Computed values

La4Pt2Au (I41/amd) / DFT-r2SCAN / D(E<sub>F</sub>): 1.09 per eV per atom
trigonal LiMnScCl<sub>6</sub> (#163) / r2SCAN+U / energy above the convex hull: 30 meV per atom / density: 2.71 g/cc
hydrohalite (NaCl·2H<sub>2</sub>O) / DFT-HSE06 / calculated energy gap: 6.63 eV
cubic ScRuPtIn (#216) / DFT-HSE06 / calculated E<sub>g</sub>^SOC: 0.00 eV